When AcK4La3Se8 in R-3m is calculated with r²SCAN+rVV10, the mean atomic volume is 32.4 Å³ per atom.